compound	symmetry	functional	result
ZrSb	P2_13	r²SCAN	Zr 4d PDOS per atom integrated over occupied states 3.2; normalized first moment of the occupied Zr 4d projected density of states about E_F -2.02 eV; Sb 5s PDOS per atom integrated over occupied states 1.5; normalized first moment of the occupied Sb 5s projected density of states about E_F -9.83 eV; Sb 5p PDOS per atom integrated over occupied states 3.5; normalized first moment of the occupied Sb 5p projected density of states about E_F -3.23 eV
Sr8La3Ru3O21	P1	r²SCAN	O 2p PDOS per atom integrated over occupied states 5.0; occupied O 2p band centre relative to the VBM -2.30 eV
K2Co(SeO4)2·6H2O	P2_1/c	r²SCAN+U	Se 4p PDOS per atom integrated over occupied states 1.4; occupied Se 4p band centre relative to the VBM -5.78 eV; O 2p PDOS per atom integrated over occupied states 5.0; occupied O 2p band centre relative to the VBM -3.49 eV
AmIF	P4/nmm	r²SCAN+rVV10	Am 6d PDOS per atom integrated over occupied states 0.9; occupied Am 6d band centre relative to the VBM -5.49 eV; Am 5f PDOS per atom integrated over occupied states 7.0; occupied Am 5f band centre relative to the VBM -0.14 eV; I 5p PDOS per atom integrated over occupied states 5.2; occupied I 5p band centre relative to the VBM -4.15 eV
CuAl2O4	P1	r²SCAN+U	Cu 3d PDOS per atom integrated over occupied states 9.2; occupied Cu 3d band centre relative to the VBM -3.95 eV; Al 3p PDOS per atom integrated over occupied states 0.7; occupied Al 3p band centre relative to the VBM -5.32 eV; O 2p PDOS per atom integrated over occupied states 5.2; occupied O 2p band centre relative to the VBM -4.21 eV
CaRh6GeAs3	P-6m2	r²SCAN	Rh 4d PDOS per atom integrated over occupied states 8.3; normalized first moment of the occupied Rh 4d projected density of states about E_F -2.86 eV; Ge 4s PDOS per atom integrated over occupied states 1.4; normalized first moment of the occupied Ge 4s projected density of states about E_F -9.85 eV; Ge 4p PDOS per atom integrated over occupied states 2.7; normalized first moment of the occupied Ge 4p projected density of states about E_F -4.66 eV
BaCu8P4	I4/m	r²SCAN	Ba 5p PDOS per atom integrated over occupied states 6.0; normalized first moment of the occupied Ba 5p projected density of states about E_F -13.94 eV; Cu 3d PDOS per atom integrated over occupied states 9.7; normalized first moment of the occupied Cu 3d projected density of states about E_F -3.34 eV; P 3p PDOS per atom integrated over occupied states 4.4; normalized first moment of the occupied P 3p projected density of states about E_F -4.05 eV
Bi3NbO7	C222_1	r²SCAN	Bi 6s PDOS per atom integrated over occupied states 1.8; occupied Bi 6s band centre relative to the VBM -8.34 eV; Bi 6p PDOS per atom integrated over occupied states 1.3; occupied Bi 6p band centre relative to the VBM -3.95 eV; Nb 4d PDOS per atom integrated over occupied states 2.5; occupied Nb 4d band centre relative to the VBM -4.38 eV
Ba6Sr2Ag	P-6m2	r²SCAN	Ba 5p PDOS per atom integrated over occupied states 6.0; normalized first moment of the occupied Ba 5p projected density of states about E_F -14.64 eV; Ag 4d PDOS per atom integrated over occupied states 9.9; normalized first moment of the occupied Ag 4d projected density of states about E_F -4.96 eV
BaPd5Ge3	Cmcm	r²SCAN	Ba 5p PDOS per atom integrated over occupied states 6.0; normalized first moment of the occupied Ba 5p projected density of states about E_F -13.56 eV; Pd 4d PDOS per atom integrated over occupied states 9.3; normalized first moment of the occupied Pd 4d projected density of states about E_F -3.29 eV; Ge 4s PDOS per atom integrated over occupied states 1.5; normalized first moment of the occupied Ge 4s projected density of states about E_F -8.87 eV
Y2Ir4AlSn3	P-4m2	r²SCAN	Y 4d PDOS per atom integrated over occupied states 1.9; normalized first moment of the occupied Y 4d projected density of states about E_F -2.59 eV; Ir 5d PDOS per atom integrated over occupied states 8.2; normalized first moment of the occupied Ir 5d projected density of states about E_F -2.68 eV; Al 3p PDOS per atom integrated over occupied states 2.1; normalized first moment of the occupied Al 3p projected density of states about E_F -3.71 eV
Ti6RuAs2	P-62m	r²SCAN	Ti 3d PDOS per atom integrated over occupied states 2.9; normalized first moment of the occupied Ti 3d projected density of states about E_F -1.65 eV; Ru 4d PDOS per atom integrated over occupied states 7.4; normalized first moment of the occupied Ru 4d projected density of states about E_F -3.03 eV; As 4s PDOS per atom integrated over occupied states 1.6; normalized first moment of the occupied As 4s projected density of states about E_F -11.96 eV